First-principles data

r2SCAN gives a Ga atom (bonded to 4 O at 1.84 to 1.90 Å) in amorphous In-Ga-Zn-O (In:Ga:Zn = 1:3:6) (melt-quench model no. 2, without defects) (remark: such values missed their lab check; a learned potential made the glass) a ⁷¹Ga quadrupolar coupling constant C_Q of 13.7 MHz and a quadrupolar asymmetry parameter η_Q of 0.25. r²SCAN+rVV10 on rev-vdW-DF2 geometries predicts that an ordered monolayer of the carboxylic acid C13H23F3O2 (R-COOH → RCOO* + ½ H2, R = 12,12,12-trifluorododecyl) on bare Ru(0001) (3.97 molecules per nm², 1 per cell) (remark: not checked against measurements) has a ΔE_rxn per molecule (vs uncoated surface + gas, negative if favourable) of -2.47 eV and a WF of the uncoated surface of 5.17 eV. PBE0-D3(BJ) predicts that gaseous [In(NEt2)3]2 has a shortest centre–ligand In–N bond length of 2.063 Å, a longest In–N distance from central atom to ligand of 2.259 Å, an intrinsic atomic orbital charge on the central In of 0.96 e, a Bader partial charge on the In centre of 1.65 e and a through-space distance between the two central atoms of 3.307 Å. r²SCAN+rVV10 gives a shorted metal/Al0.67Sc0.33N/metal structure ((0001)-oriented wurtzite film, Hf(0001) electrodes) (8 cation planes thick, ordered alloy with zigzag chains of the rarer cation, hcp Hf strained to fit the film, single domain, planes counted from the interface that the polarization points away from) (remark: not checked against measurements; an interface reacted) an average cation Bader charge in cation layer 7 of 2.01 e and an average cation Bader charge in cation layer 8 of 0.98 e. ωB97M-V//ωB97X-D3(BJ) gives the addition reaction OsO4 + H2 → OsO2(OH)2 in the gas phase (remark: not checked against measurements) an activation enthalpy ΔH‡ at 298 K for the singlet pathway from isolated reactants of 100.1 kJ mol⁻¹. r²SCAN+rVV10 gives a lone rhodium adatom at a B step on Rh(111) whose edge has silver in every second site (remark: this method missed its lab check on metal adatoms; the adatom is metastable, as it's lower once it enters or rearranges the surface; the slab's magnetism may be an artefact; the added element's arrangement is assumed) an energy change on adsorbing a free atom at the step's foot (negative if bound) of -5.022 eV. transition-state theory on r²SCAN+rVV10 predicts that one NH3 molecule in amorphous SiOC (9 at.% C, no H, modeled as Si42C10O64) (bottleneck geometry for a single cell: centre to nearest atom of the empty glass 2.97 Å, ring composition 14 Si, 2 C and 12 O, shortest guest–glass separation H···O 2.45 Å) (remark: not checked against measurements; the glass is a bond-switching model; may hold only below about 10^-3 Pa; for the intact gas, which may also react with the glass; a lower path may be missing; uncertain by an order of magnitude or more; a real film may be far more permeable) has a base-10 logarithm of the gas permeability of that cell in mol/(m·s·Pa) at 25 °C in the dilute limit of -10.8. r²SCAN+rVV10 gives an N atom (in C6H18HfN3; bonded to 2 C and Hf; one of 3 alike) of the adsorbed product of the step O-H* + HfCp(NMe2)3 → O-Hf(NMe2)3* + CpH on (101) face of alpha-cristobalite SiO2 carrying 4.9 hydroxyls per square nanometre as single silanols (adsorption density 0.61 nm⁻²) (remark: the product may have lower forms) a d(N–C) of 1.45 Å, a d(N–Hf) of 2.03 Å and a vertical distance above the highest heavy atom of the adsorbate-free surface of 2.3 Å. r²SCAN-D4//ωB97X-D3(BJ) predicts that the gas-phase dissociation Ni(OH)(acac) → Ni(OH) + acac (acac: acetylacetonato) (remark: not checked against measurements) has a bond dissociation energy (BDE) at 0 K of 4.40 eV. PBE0-D3(BJ)//ωB97X-D3(BJ) predicts that the gas-phase dissociative electron attachment e⁻ + Zn(OtBu)2 → Zn(OtBu) + OtBu⁻ (remark: not checked against measurements) has a reaction threshold energy from thermochemistry at 0 K of 1.86 eV. HSE06 gives Ti-alloyed polar Pca2₁ ZrO2 with Ti on 6.25% of cation sites (0 GPa, Zr30Ti2O64 quasirandom supercell, single configuration) (remark: not checked against measurements) a K_VRH of 178 GPa and a Hill-averaged shear modulus of 100 GPa. a collision-limit estimate on ωB97M(2)//PBE0-D3(BJ) gives the gas-phase reaction Ti(MeCp)Me3 → Ti(MeCp)Me2 + Me (remark: not checked against measurements) a log10 of an upper bound on the high-pressure rate constant in s⁻¹ at 200 °C of -7.8, a log10 of an upper bound on the high-pressure rate constant in s⁻¹ at 300 °C of -3.2 and a log10 of an upper bound on the high-pressure rate constant in s⁻¹ at 400 °C of 0.0. PBEsol + non-self-consistent spin-orbit coupling on rescaled r²SCAN geometries gives a free-standing 1.43 nm thick (111) film of Au [Fm-3m] (6 atomic layers, 300 K, current along [1-21]) (remark: not checked against measurements) a ballistic conductance divided by width (G_b/W) of 15.9 G₀/nm, a Sharvin conductance per unit cross section G_Sh/A of 0.873 ×10¹⁵ S/m², a Sharvin conductance per unit area relative to the bulk value of 0.988 and a conductivity relative to bulk at the same constant relaxation time of 0.974. HSE06-D3(BJ)//r²SCAN+rVV10 predicts that the reaction OH* + Hhfac → hfac* + H2O (Hhfac = hexafluoroacetylacetone (enol)) on a-Al2O3 with a surface OH coverage of 7.2 per nm² (A = 1.11 nm² per cell) (remark: not checked against measurements; one patch of a glass that a learned potential made; the slab has a lower form) has an adsorbed-product state energy with respect to the isolated reactants of -1.32 eV, a ΔE_r for non-interacting reactants going to non-interacting products of -0.06 eV and a desorption energy of the gaseous by-product of 1.26 eV. r2SCAN predicts that an unsupported (100) film with a thickness of 0.64 nm, made of cubic TiN [Fm-3m, No. 225] (slab of 3 atomic layers, ordered Cl adlayer (5.6 atoms/nm²) on the top surface) (remark: this method missed its lab check on elements' work functions) has a mean work function φ (upper and lower surfaces) of 4.23 eV. RPBE//PBE0-D3(BJ) gives the gas-phase reaction Al(Me-amd)(CH3)2 → Al(Me-amd)(CH3) + CH3 (Me-amd: N,N'-dimethylacetamidinate) (remark: not checked against measurements) a heat of reaction, ΔH, at 298 K of 312.0 kJ mol⁻¹.